DFT results

Task: estimate the DFT-PBE result for AlInO3 (R3c, No. 161) (at 5 GPa).
Answer: orientationally averaged effective hole mass (harmonic average) 2.734 m_0

Task: estimate the LAK result for Sn6PbSi3 (Cm, No. 8) (remark: doubtful).
Answer: DOS near EF (about ±0.2 eV) 0.010 states/eV per atom